Simulation summary

[r²SCAN+rVV10] Ag₃CsGd₂Se₅ in #63: Curie–Weiss temperature = -13 K
[r2SCAN] CeH₄Ru in #63: distance between the nearest ruthenium and hydrogen atoms = 1.68 Å, distance between the nearest cerium and hydrogen atoms = 2.48 Å